First-principles data

compound & space group & case & theory & remark & result \\
\hline
aqueous oxidation of the Si-H bond of SiH-H on an edge of a ten-atom cage cut from silicon and capped with H, as on a (100) face (a cluster model of silicon) by HO2⁻ & - & 3 further explicit waters, etchant at 1 mol/L, multistep oxidation & ωB97M-V/SMD//B3LYP-D4 & this method missed its lab check; probably too high, as this functional overestimates saddles with a long O-O bond & Gibbs energy at 25 °C of the second activated complex (formation of H–O, scission of Si–H and O–O, transfer of hydrogen) taking the separated reactants as zero 77.1 kJ/mol \\
Si(100)-(2×1), with one OH and one H on each dimer, and every OH on the same side of the row versus amorphous HfO2 with 6.7 OH per nm² & - & initial uptake of MoO2Cl2 after the inhibitor butanethiol (100 Pa; a full layer wherever it stays), precursor at 10 Pa & transition-state theory on r2SCAN+rVV10 (no better than guessing on published processes) & this method missed its lab check on sticking probabilities; first steps on ideal surfaces, not a film's selectivity; one patch of a glass that a learned potential made; the limits are for a further step that takes 1 s or no time; this approach missed its lab check on selectivity & lower limit of log10 of the uptake rate on hydroxylated Si over that on HfO2 (250 °C) -2.6; upper limit of log10 of the uptake rate on hydroxylated Si over that on HfO2 (250 °C) 0.9 \\
InGaZnO₄ with an amorphous structure & - & Zn atom (bonded to 4 O; 3.26 Å from the defect) at interstitial H (charge -1; as H on metal; nearest metals Ga at 1.6 Å, Ga at 2.1 Å, Zn at 3.3 Å, In at 3.3 Å and Ga at 3.3 Å) & DFT-r2SCAN & such values missed their lab check; a learned potential made the glass; usually not the lowest form at this charge & C_Q(⁶⁷Zn) -18.7 MHz; asymmetry parameter η of the electric field gradient tensor 0.61 \\
gaseous SiCl2(OH2)⁻ & - & doublet, in loosely held pieces, anion of: aquadichlorosilicon & ωB97X-D3(BJ) & - & d_min(Si–Cl) 2.220 Å; Si–O distance 4.121 Å \\
single gas-phase pair of neutral Ga and Zr atoms & - & lowest electronic state found, relative to the separate atoms & scalar-relativistic PBE0 & not checked against measurements & interaction energy at a separation of 0.7 Å 589.9 eV; interaction energy at a separation of 0.8 Å 348.1 eV; interaction energy at a separation of 0.9 Å 217.0 eV; interaction energy at a separation of 1 Å 139.9 eV; interaction energy at a separation of 1.1 Å 91.43 eV; interaction energy at a separation of 1.2 Å 59.93 eV \\
InF₃(01-12) surface & - & reaction InBr* + F* + SiBr4(g) → InBr2* + SiFBr3(g) at a top In atom (originally bonded to 6 F), 1.17 nm² cell & HSE06-D3(BJ)//r2SCAN+rVV10 & not checked against measurements; a state may be metastable & ΔE_uptake of the ligand -0.61 eV \\
tungsten disilicide (WSi₂) & I4/mmm, tetragonal & random substitution of silicon by phosphorus, 3.2 per 100 lattice sites, or 5% of the Si sites & DFT-PBEsol & - & ρ_calc 9.97 g cm⁻³; (V − V_perfect)/V_perfect at equal number of lattice sites (uncertainty ≥ 0.5 pp) -0.1 % \\
2H-MoS2 & P63/mmc & Rh on Mo's site, with the pure elements as reservoirs & r2SCAN+rVV10 with HSE06 band edges & not checked against measurements & defect formation enthalpy with the Fermi energy at midgap 4.07 eV; ground-state defect charge for EF − EV = Eg/2 0.00 e \\
clean Ru(0001) & - & reaction RuO4 → RuO3* + O* at a full inhibitor layer of benzenethiol (bound by PhSH → C6H5* + S* + ½ H2; 1.9 per nm²), 1.57 nm² cell, gas at 10 Pa & transition-state theory on rev-vdW-DF2//r2SCAN+rVV10 & not checked against measurements; with estimated vibrations & log10 of the forward rate constant from the adsorbed state (s⁻¹) at 250 °C 12.8; log10 γ (γ = reaction probability per collision) at 250 °C 0.0 \\
clean C54 TiSi₂(001) surface & - & surface Si atom (bonded to Si and 4 Ti, and to Si of the adsorbate; 0.2 Å above the adsorbate-free surface's top heavy atom) beside reacted SiMe3Cl (split into C3H9Si (on Si and Ti) and Cl (on Ti)), coverage 0.64 per nm² & RPBE ΔSCF on r2SCAN+rVV10 geometries & its lab check passed, but had no case like this; the thin slab distorts; the surface is metastable, as it has a lower form; other products may be lower & Si 2p3/2 XPS peak position on a Fermi-referenced binding-energy scale calibrated with one measured line 99.25 eV; Si 2p3/2 BE shift from the substrate signal 0.17 eV \\
C2H5 adsorbed on Ru/Si-terminated CsCl-type RuSi(110) & - & - & r2SCAN+rVV10//rev-vdW-DF2 & the same calculation in rev-vdW-DF2 missed its lab check & formation energy relative to CH₄(g) and H₂(g) 1.35 eV \\
native-oxide model for ruthenium consisting of a disordered RuO₂ layer on Ru(0001) with 3.8 OH per square nanometre & - & reaction pyridine → C5H4N* + H* (by C-H scission), 1.57 nm² cell & r2SCAN+rVV10 & this method missed its lab check on barriers; includes a rearrangement of the surface; one patch of a glass that a learned potential made & activation energy Ea referenced to the adsorbed state 1.63 eV \\
SnF4(001) & - & reaction Sn(CH3)2* + F* + Al(CH3)3(g) → Sn(CH3)3* + AlF(CH3)2(g) at a top Sn atom (originally bonded to 6 F), 1.65 nm² cell & r2SCAN+rVV10 & not checked against measurements; a state may be metastable & ΔE_uptake of the ligand -0.14 eV \\
gas-phase dissociation MoCp2(OMe)2 → MoCp2(OMe) + OCH3 & - & - & r2SCAN-D4//ωB97X-D3(BJ) & not checked against measurements & bond dissociation energy at 0 K 2.36 eV \\
aniline adsorbed on bare bixbyite Y2O3(111) & - & coverage 0.52 per nm², intact & RPBE-D3//r2SCAN+rVV10 & - & ΔE_ads (negative means binding) -1.51 eV \\
GaAl₇N₈ & Cm, monoclinic & Y substituting for Al (YAl), an ordered alloy, on the 2a site with 4 N neighbours at a mean 1.90 Å & DD-RSH-CAM & - & nearest-neighbour distance dNN of Y (neighbour: N), charge +1 2.13 Å; off-center distance of the Y dopant, charge state +1 0.15 Å; nearest-neighbour distance dNN of Y (neighbour: N), charge 0 2.15 Å; off-center distance of the Y dopant, charge state 0 0.06 Å \\
gaseous InH & - & - & PBE0-D3(BJ) & - & In-H bond distance, center to ligand 1.851 Å; partial charge on the central In from IAO population analysis 0.24 e; Bader charge of the central In atom 0.50 e \\
gaseous ZrOI2 & - & name: diiodooxozirconium & ωB97X-D3(BJ) & - & Zr–O distance 1.715 Å; center–ligand internuclear distance R(Zr–I) 2.704 Å; I–Zr–I angle 127 deg; ∠I–Zr–O 115 deg \\
gas-phase dissociative ionization e⁻ + InMe2F → InMeF⁺ + CH3 + 2 e⁻ & - & - & ωB97M-V//ωB97X-D3(BJ) & not checked against measurements & thermodynamic threshold (T = 0 K) 9.85 eV \\
reaction PO(OH)₂(g) + e⁻ → P(OH)₂⁻(g, weakly bound fragment complex) + O(g) & - & - & r2SCAN-D4//ωB97X-D3(BJ) & not checked against measurements; a ground state's spin is unsure & thermodynamic threshold (T = 0 K) 4.89 eV \\
zinc blende Al0.75Sc0.25N with Zn on 4.17% of the cation sites and O on 4.17% of the anion sites & - & stress-free, one quasi-random Al34Sc12Zn2N46O2 cell & DFT-PBEsol & not checked against measurements & energy above the wurtzite phase 88.9 meV per formula unit \\
(-9 16 -7)/(-1 1 0) asymmetric tilt grain boundary with a 25.9° misorientation about [111] in fcc Ir & - & - & LAK + Landauer transport & the same calculation in r2SCAN missed its lab check & resistance-area product 0.668 fΩ m²; R̄ (incident from (-9 16 -7) grain) 56.4 %; R̄ (incident from (-1 1 0) grain) 57.3 %; Landauer G/A 0.8512 ×10¹⁵ S/m² \\
monolayer puckered SnS (free-standing) containing In_Sn & - & - & rev-vdW-DF2 & not checked against measurements & formation energy of the neutral defect relative to solid In and α-Sn 0.59 eV \\
HCl adsorbed on Co(0001), with a full layer of H in fcc hollows & - & coverage 1.19 per nm², intact & vdW-DF2 & not checked against measurements & ΔE_ads (negative means binding) -0.15 eV \\
vacancy-compensated Er-doped Pca2₁ HfO₂, Er on 6.25% of cation sites and vacancies on 1.56% of O sites & - & (111) film at -2% biaxial strain, one quasi-random Hf30Er2O63 cell & r2SCAN+rVV10 & - & Bader charge of Er (average) 2.19 e; Bader charge of Hf (average) 2.72 e; Bader charge of O (average) -1.37 e \\
oxygen-deficient Ga-doped rutile TiO₂ (2 Ti-site Ga and 1 O vacancy in 8 f.u.) & - & lowest arrangement found, stress-free, space group P1, the ideal rutile cell's axes a ≤ b, single domain at 0 K and fixed strain & r2SCAN+rVV10 with PBEsol's Born charges and ε∞ & this method missed its lab check; a very soft mode makes the permittivity uncertain along one axis; functionals disagree on whether it's polar; the cell is polar, so this may be a frozen ferroelectric's response; undoped rutile TiO2 comes out much too soft & minimum eigenvalue of the total (electronic + ionic) dielectric tensor 52.3; middle eigenvalue of the static dielectric tensor 87.1; largest principal component of the total (electronic + ionic) static dielectric tensor 377 \\
amorphous Si3N4 with 4.3 NH2 and 4.3 NH per nm², carrying the product of Mo(CO)6 → Mo(CO)5* + CO & - & reaction Mo(CO)5* + H2 → Mo(CO)5(H2) (which leaves the surface), 1.16 nm² cell, gas at 10 Pa & transition-state theory on optB88-vdW//r2SCAN+rVV10 & not checked against measurements; its edge-sharing tetrahedra may be unusually reactive; one patch of a glass that a learned potential made; the slab has a lower form & activation energy for reaction out of the adsorbed state from the Arrhenius equation at 250 °C 1.03 eV; log10 of the forward rate constant from the adsorbed state (s⁻¹) at 250 °C 1.7; log10(k_rev/s⁻¹) at 250 °C 9.6; Ea for desorption of the gaseous product (Arrhenius, 250 °C) 0.65 eV; base-10 logarithm of the product desorption rate constant in s⁻¹ at 250 °C 12.0; log10 γ (γ = reaction probability per collision) at 250 °C -10.7 \\
zinc blende AlN with Zn on 6.25% of the cation sites and Mo on 2.08% of the cation sites & - & stress-free, one quasi-random Al44Zn3MoN48 cell & r2SCAN+rVV10 & not checked against measurements & energy above the wurtzite phase 28.7 meV per formula unit \\
HfO2 & P21/c & baddeleyite structure, axes a < b < c, β = 100°, in biaxial tension in (010), equal strains in the plane, free along its normal & DFT-r2SCAN & past the first instability in r2SCAN & Hf-O bond length (most elongated bond) under a biaxial strain of 5% 2.441 Å; Hf-O bond length (most elongated bond) under a biaxial strain of 6% 2.526 Å; Hf-O bond length (most elongated bond) under a biaxial strain of 7% 2.642 Å; Hf-O bond length (most elongated bond) under a biaxial strain of 8% 2.777 Å \\
TiN(001)/a-HfO₂/TiN(001) stack with 5.2 extra O atoms per nm² & - & N atom (bonded to 1 Si at 1.74 Å and 3 Ti at 2.03 to 2.11 Å; bonded to the added Si; in the electrode's outer plane) at Si on Ti's site (0.9 Å outside the electrode's outer plane) in a stack & r2SCAN ΔSCF & atoms' shifts narrowly missed their lab check; one small model of the interface; the stack has a lower, rebuilt form; includes a wider rearrangement of the stack; atoms move off their sites & N 1s core-level shift (CLS) referenced to the same atom in the defect-free cell -0.13 eV \\
the aqueous equilibrium [Ru(H2O)6]³⁺ + C4H13N3 ⇌ [Ru(C4H13N3)(H2O)3]³⁺ + 3 H2O & - & ligand, in any protonation state: diethylenetriamine & PBE0-D3(BJ)/SMD//B3LYP-D4 with no outer waters & the same calculation in ωB97M-V/SMD missed its lab check; the method's mean absolute error on like measurements is 8.8 log units & log10 of the complex formation constant at 25 °C 46.2 \\
intergranular diffusion of Ge along the Σ5 (210)[001] symmetrical tilt boundary in fcc Cu & - & - & DFT-PBEsol & the same calculation in r2SCAN missed its lab check & ΔE_seg (reference: most stable solute site in bulk Cu, negative = segregation favored) -0.41 eV \\